Simulation summary

When nickel monosilicide (space group Pnma) (stoichiometric crystal) is calculated with r2SCAN + transition-state theory with r2SCAN vibrations (remark: this method missed its lab check on diffusion in compounds; a lower path may exist), the activation energy for net-transport (not tracer) diffusion of Ni along the b axis at 300 °C is 3.35 eV, the log₁₀ of the b-axis Ni diffusivity for net mass transport (not the tracer diffusivity) in cm²/s at 100 °C is -44.9, the log₁₀ of the b-axis Ni diffusivity for net mass transport (not the tracer diffusivity) in cm²/s at 300 °C is -29.1, the log₁₀ of the b-axis Ni diffusivity for net mass transport (not the tracer diffusivity) in cm²/s at 400 °C is -24.7, the D0,b(Ni), net-transport diffusion coefficient, not tracer is 2 cm²/s and the activation volume of the non-tracer, net-transport diffusivity of Ni in the [010] direction is 0.77 atomic volumes.
When Si-O bond breaking (Sn silicate cluster: Si(OH)₃-OSn(OH)₃, etching species: OH⁻, solvent: water) (3 further explicit waters, etchant at 1 mol/L, associative path) is calculated with PBE0-D3(BJ)/SMD//B3LYP-D4 (remark: this method missed its lab check; the metal has fewer neighbors than in many solids, so may react far more easily than its film; the metal may hold too few waters; forms with a further bridge, which can be much lower, were left out), the Gibbs free energy barrier at 25 °C (largest rise from the reactants or any preceding minimum) is 96.6 kJ mol⁻¹ and the lg(k/s⁻¹) per bond from Eyring theory at 25 °C and c(etchant) = 1 mol/L is -4.1.
When Sn(NMe2)4 adsorbed on a free sheet of graphene (coverage 0.77 per nm², intact) is calculated with r2SCAN+rVV10, the E_def(surface) is 0.00 eV, the distortion energy of the adsorbate, E_dist,ads is 0.13 eV, the adsorbate-surface interaction energy E_int at the adsorbed geometry is -0.82 eV and the nonlocal vdW term of the adsorption energy is -0.56 eV.
When tantalum boride (Ta₃B₂) (space group P4/mbm) is calculated with r2SCAN with spin–orbit coupling + Boltzmann transport (remark: the same calculation in r2SCAN missed its lab check), the phonon-limited electrical resistivity along a at 673 K is 30.5 uOhm cm, the c-axis phonon-limited resistivity at 673 K is 17.5 uOhm cm and the ρph,avg at 673 K (average over directions) is 24.5 uOhm cm.
We ran transition-state theory on r2SCAN+rVV10 on the reaction O-H* + HfI4 → O-HfI3* + HI at a full inhibitor layer of bis(dimethylamino)dimethylsilane (bound by SiMe2(NMe2)2 + H* → SiC4H12N* + C2H7N; 1.7 per nm²) on amorphous HfO2 with 6.7 OH per nm² (1.19 nm² cell, gas at 10 Pa) (remark: not checked against measurements; an unconfirmed saddle; one patch of a glass that a learned potential made; other bonds change too; with estimated vibrations) and found that its log10 of the backward rate constant (s⁻¹) at 250 °C is -4.9 and its base-10 logarithm of the reactive sticking coefficient, 250 °C is 0.0.
We ran optB88-vdW//rev-vdW-DF2 on Ru(dmbd)(CO)3 adsorbed on Ru/Si-terminated CsCl-type RuSi(110) precovered with 1.2 dmbd per nm² (1.7 nm² cell, dmbd: 2,3-dimethylbutadiene) (remark: the same calculation in rev-vdW-DF2 missed its lab check on clean surfaces) and found that its E_ads (negative if bound) is -0.97 eV and its change in adsorption energy relative to the clean surface (positive = weaker binding) is -0.08 eV.
We ran r2SCAN+rVV10 on the etch step (*Si)3Si• + CF4(g) → (*Si)3SiF + CF3(g) (the dangling bond taking F from CF4) on H/Si(111) at a coverage of one H on every top-layer Si atom (1.15 nm² cell) (remark: its k-points omit Γ, so the gap may be too wide) and found that its E_LUMO of the reacted slab (E_vac = 0, any gas product removed) is -3.83 eV.
We ran r2SCAN+rVV10 on the reaction HfCp(NMe2)3 → C11H22HfN3* + H* (by C-H scission; HfCp(NMe2)3 = (cyclopentadienyl)tris(dimethylamido)hafnium) at a full inhibitor layer of acetylacetone (enol) (bound by Hacac → C5H7O2* + ½ H2; 2.7 per nm²) on pristine Cu(111) (1.48 nm² cell) (remark: the inhibitors move aside, over an unknown barrier) and found that its length of the reacting C–H bond in the transition-state structure is 2.15 Å, its length of the reacting H–Cu bond in the transition-state structure is 1.80 Å and its length of the reacting C–Cu bond in the transition-state structure is 3.05 Å.
When O interstitial defect in amorphous In₂O₃ (charge -1, with O bonded to In at 2.13 Å, In at 2.22 Å, In at 2.24 Å, In at 2.57 Å) is calculated with DFT (r2SCAN) (remark: a learned potential made the glass), the net atomic charge of that O from Bader analysis is -1.00 e.
We ran r2SCAN-D4//PBE0-D3(BJ) on the gas-phase reaction ZnMe(OPh) → ZnMe + OPh (remark: not checked against measurements) and found that its bond dissociation enthalpy at 298 K is 296.3 kJ mol⁻¹.
When a surface O atom (bonded to 2 Al, and to N of the adsorbate; 2.4 Å below the adsorbate-free surface's top heavy atom) beside intact adsorbed NH on a-Al₂O₃ with OH coverage of 7.2 nm⁻² (coverage 0.90 per nm²) is calculated with HSE06 ΔSCF on r2SCAN+rVV10 geometries (remark: one small patch, and a learned potential made the glass; the surface is metastable, as it has a lower form; at best metastable, as a reacted form is lower; a bond of the surface opens), the O 1s XPS peak position on a binding-energy scale zeroed at the adsorbate-free surface's vacuum level and calibrated with one measured line is 537.73 eV and the EB(O 1s) − EB(substrate O 1s) is 1.74 eV.
When an M-phase (P21/c) ZrO₂ (011) film with 8 layers of metal ions and vacuum on both sides (2×1 cell, bare) is calculated with LDA on r2SCAN+rVV10 geometries (remark: not checked against measurements), the γ_surf (mean of both faces) is 1.69 J m⁻², the E − E(bulk monoclinic P21/c) is 500.0 meV per cation and the absolute electrostatic potential energy difference between the vacuum regions on either side of the slab is 0.00 eV.
When a regular Hf-O bond near the interface of HfO2 on Si(001) (1.7 Å into the amorphous HfO2 from interface 1, the upper (001) face of Si against HfO2, total charge 0, reaction: among the atoms of Hf-O + H2, a step that breaks Si-O and H-H and forms Si-H, O-Hf and O-H) is calculated with DFT (r2SCAN) (remark: one path at one site in one model; a more direct path may be much lower; an end point may not be fully relaxed; more than one step, with one saddle converged; the path dips below its start; not checked against measurements), the ETS − EIS is 2.33 eV.
When the bond scission of adsorbed SiHF that gives SiH* and F* on iridium (211) is calculated with r2SCAN+rVV10//rev-vdW-DF2 (remark: the same calculation in rev-vdW-DF2 missed its lab check), the transition-state energy relative to the adsorbed reactant is 1.00 eV.
We ran PBEsol on HSE06 geometries on a Si vacancy neighboring antisite C on the Si sublattice (V_Si–C_Si) in 4H-silicon carbide (space group P6₃mc) (4H polytype, charge -2, spin 1, on the hexagonal site of Si and the quasi-cubic site of Si, about C1 symmetry) (remark: such values missed their lab check; not corrected for spin contamination) and found that its ZFS parameter D (spin-spin only) is 1983 MHz and its magnitude of the spin-spin contribution to the fine-structure parameter E is 506 MHz.
When the gas-phase dissociative ionization e⁻ + GeEt → Ge + C2H5⁺ + 2 e⁻ is calculated with PBE0-D3(BJ)//ωB97X-D3(BJ) (remark: not checked against measurements; an atom's spin-orbit lowering may be too small), the thermochemical onset at 0 K is 10.57 eV.
We ran PBE0-D3(BJ)//ωB97X-D3(BJ) on the gas-phase dissociative ionization e⁻ + SiCl2(py) → SiCl(py)⁺ + Cl + 2 e⁻ (py: pyridine) (remark: not checked against measurements) and found that its thermochemical onset at 0 K is 10.02 eV.
When a stack of amorphous HfO2 on monolayer WSe2 (interface 1) is calculated with HISS (remark: one small model of the interface; the same calculation in HSE06 missed its lab check), the valence band offset (VBM of monolayer WSe2 less that of amorphous HfO2) is 2.90 eV and the conduction band offset (CBM of amorphous HfO2 less that of monolayer WSe2) is 1.64 eV.
We ran r2SCAN+rVV10 on the reaction aniline → NHPh* + H* (by N-H scission) on bare Rh(111) (0.99 nm² cell) (remark: r2SCAN+rVV10's magnetism here may be an artefact) and found that its N–H separation at the saddle point for the bond that breaks is 1.45 Å, its lower bound on the magnitude of the imaginary vibrational frequency at the transition state is 1159 cm⁻¹ and its ZPE correction to the transition-state energy, relative to the separated reactants is -0.24 eV.
When the P21/c monoclinic phase of HfO₂ with Fe dopants at 18.8% of cation sites and charge-neutralizing O vacancies at 4.69% of sites (stress-free, one quasi-random Hf26Fe6O61 cell) is calculated with r2SCAN+rVV10 (remark: not checked against measurements), the energy relative to the polar o-phase (Pca2_1) is -53.8 meV per formula unit.
We ran r2SCAN+rVV10 with HSE06 band edges on Ge at the B position (Ge_B) in h-boron nitride (remark: this method missed its lab check) and found that its upper limit of the stable charge-state range is 1 e and its q_min (lowest stable charge state) is -1 e.
We ran r2SCAN+rVV10 on one Pd atom on free-standing monolayer 1H-MoSe2 with one Se vacancy in the upper face (at the transition state for passing through) and found that its distortion energy of the sheet is 4.70 eV.
When dissociation of adsorbed SiH₂I into adsorbed SiHI and an adsorbed H atom on Si-terminated MnP-type RhSi(011) (axes b < a < c) is calculated with optB88-vdW//rev-vdW-DF2 (remark: not checked against measurements), the ΔrE for separately adsorbed species is -0.11 eV.
When an O atom (bonded to 2 In and 2 Zn; 2.73 Å from the defect) at interstitial H (charge -1; as H on metal; nearest metals Zn at 1.7 Å, In at 1.8 Å, Zn at 2.7 Å, Zn at 2.8 Å and Zn at 2.8 Å) in non-crystalline In-Zn oxide of metal composition In:Zn = 1:1 is calculated with DFT (r2SCAN) (remark: not checked against measurements; a learned potential made the glass; usually not the lowest form at this charge; without the cell's charged background, about 0.2 eV higher per unit of positive charge; with the core hole its sign may differ), the O 1s XPS binding energy shift (initial-state approximation) referenced to the mean of all O sites in the defect-free film is -0.09 eV and the initial-state O 1s core-level shift (CLS) from the same atom's binding energy in the pristine structure is -0.10 eV.
We ran HSE06-D3(BJ)//r2SCAN+rVV10 on bis(cyclopentadienyl)dihydridomolybdenum adsorbed on a full inhibitor layer of acetylacetone (enol) (bound by Hacac + NH2* → C5H7O2* + NH3; 3.4 per nm²) on a-Si₃N₄ with an areal density of 4.3 per nm² for NH₂ and 4.3 per nm² for NH (1.16 nm² cell) (remark: not checked against measurements; one patch of a glass that a learned potential made; the slab has a lower form) and found that its molecular adsorption energy, E(surface + molecule) − E(surface) − E(molecule) is -0.70 eV.
We ran hybrid DFT (HSE06) on interstitial O (Oᵢ) in zinc blende indium antimonide (space group F4̄3m) (remark: a further charge may be stable; a lower state may be missing; this method missed its lab check) and found that its only thermodynamically stable charge state is 0.00 e.
When a V_O–2H complex in amorphous InGaZnO₄ (quench rate 270 K/ps) (mean over sites) is calculated with DD-PBE0 (remark: a learned potential made the glass; not checked against measurements), the min. hopping barrier (single hop), H moving among metals, charge state 0 is 0.93 eV and the lowest single-step barrier from two metal-bound H atoms to one metal-bound H and a hydroxyl in charge state 0 is 1.38 eV.
When the reactant complex of the gas-phase abstraction Ru(EtCp)2 + CH3 → Ru(cyclo[C(CH2CH2)CHCHCHCH])(EtCp) + CH4 (doublet) is calculated with ωB97M-V//ωB97X-D3(BJ) (remark: not checked against measurements), the H − H(separated reactants) at 298 K is -5.1 kJ mol⁻¹.
When the reaction RuSi(s) + RuCl4(g) → 2 Ru(s) + SiCl4(g) is calculated with optB88-vdW//rev-vdW-DF2 (remark: this method missed its lab check, putting depositions too far uphill), the E_elec(products) − E_elec(reactants) is -3.74 eV, the free energy change of the reaction at 200 °C, 1 bar of each gas is -3.56 eV, the free energy change of the reaction at 300 °C, 1 bar of each gas is -3.53 eV and the free energy change of the reaction at 400 °C, 1 bar of each gas is -3.49 eV.
When the gas-phase ion-pair formation e⁻ + NbF4(NCO) → NbF4⁺ + NCO⁻ + e⁻ is calculated with B2GP-PLYP-D3(BJ)//ωB97X-D3(BJ) (remark: not checked against measurements), the thermochemical onset at 0 K is 8.58 eV.
We ran B2GP-PLYP-D3(BJ)//ωB97X-D3(BJ) on gas-phase In(O)H fragmenting into InH and atomic oxygen (remark: not checked against measurements) and found that its BDE(0 K) is 3.43 eV.
When dissociation of adsorbed Nb(CH₃)Cl into Nb(CH₃)* and Cl* on Si-terminated NbSi₂(101̄2) is calculated with RPBE//rev-vdW-DF2, the transition-state energy relative to the adsorbed reactant is 0.69 eV.